| formula | system | functional | remark | electron affinity [eV] |
|---|---|---|---|---|
| HfSn2Se6 | sheet, +0.75% biaxial strain in its plane | revPBE | - | 5.28 |
| MoSe2 (molybdenum(IV) selenide) | 2D slab, uniaxial strain of -0.5% parallel to the shortest primitive vector | HSE03 | - | 3.85 |
| Zn2PBr | sheet | HSE06@PBE | doubtful | 3.61 |
| GaS (gallium monosulfide) | 2D slab | PBEsol | - | 3.84 |
| BiSbSeTe2 | 2D slab, uniaxial strain of -1.5% parallel to the shortest primitive vector | HSE06@PBE | - | 4.07 |
| GaTe (gallium monotelluride) | 2D slab | PBE+D4 | - | 3.79 |
| SnGe3Se4 | sheet, +1.6% biaxial strain in its plane | rSCAN | doubtful: it relaxed to a cell whose proportions differ from the given one's by over 8% | 3.32 |
| Ba2SnGeTe4 | 2D slab | LDA | doubtful | 3.38 |
| GeSe | sheet, +4.8% uniaxial strain along a shortest lattice vector | HSEsol | doubtful: the k-points may have missed a band edge, or a crossing of bands | 3.64 |
| Sb2Te3 | sheet, +1% biaxial strain in its plane | PBE+D4 | - | 4.30 |
| Ga4N3Cl3 | sheet, +2% uniaxial strain along a shortest lattice vector | HSE06@PBE | doubtful | 3.93 |
| Ge4S3Se | sheet, on the lattice of Sn4S3Se | r²SCAN+rVV10 | - | 3.97 |
| Cd3Pb2SiCl18 | 2D slab | r²SCAN | - | 6.22 |
| W3MoS7Te | 2D slab | HSE06@PBE | doubtful | 3.33 |
| WO2 | sheet | HSE03 | - | 5.01 |
| Ga4TeSeS2 | 2D slab, +4% in-plane biaxial strain | PBE0@PBE | doubtful | 4.20 |
| SnPtSe4 | 2D slab, +2% in-plane biaxial strain | r²SCAN | - | 4.71 |
| BiSbSe2Te | 2D slab, +2% in-plane biaxial strain | PBEsol | - | 5.01 |
| CuAlI4 | 2D slab, -0.5% in-plane biaxial strain | PBE | - | 4.21 |
| SnGeSb4Te8 | 2D slab, +2% in-plane biaxial strain | PBEsol | - | 4.51 |
| HfZrSe2Te2 | sheet, +3% biaxial strain in its plane | PBE | - | 4.88 |
| Zr3Cl4F2 | 2D slab, uniaxially strained in-plane by +0.75%, normal to a shortest lattice vector | PW91 | - | 2.91 |
| SnSSe | 2D slab | HSE06@PBE | - | 5.05 |
| MoO3 | sheet, +2.25% biaxial strain in its plane | PBEsol | - | 6.62 |
| WMoS4 | 2D slab, +1.5% in-plane biaxial strain | PBE | - | 4.32 |
| TiMo3S6Se2 | 2D slab, +2% in-plane biaxial strain | PBEsol | doubtful | 5.86 |
| P2Se3 (diphosphorus triselenide) | 2D slab, uniaxially strained in-plane by +2%, normal to a shortest lattice vector | HSEsol | - | 3.38 |
| Cd2PI | 2D slab | HSE06 | doubtful | 3.33 |
| CdPb5O6 | sheet | PBE | doubtful | 2.27 |
| Bi3SbTe6 | 2D slab | r²SCAN | doubtful | 4.39 |
| SbInSe2Te | 2D slab, +1% in-plane biaxial strain | PBEsol | doubtful | 5.08 |
| SnHgSeTe | sheet | PBE | doubtful | 4.49 |